Calculated properties

Crystal & Symmetry & System & Theory & Remark & Result \\
\hline
rutile germanium(IV) oxide & - & Tc$_\text{Ge}$ center, charge 0, spin 3/2, about D2h symmetry & DD-PBE0 on HSE06 geometries & - & net spin on all the Ge atoms 0.05 electrons; net spin on all the O atoms 0.57 electrons; net spin on all the Tc atoms 2.38 electrons \\
cubic yttrium sesquioxide & No. 206 & (Ge$_\text{Y}$–N$_\text{O}$) defect complex, defect charge -1, S = 1/2, Y position (6 × O, d$_{avg}$ = 2.28 Å), ~C1 point symmetry & r2SCAN on HSE06 geometries & this charge is never the stable one & net spin on all the Ge atoms 0.46 electrons; net spin on all the N atoms 0.16 electrons; net spin on all the O atoms 0.34 electrons; net spin on all the Y atoms 0.05 electrons \\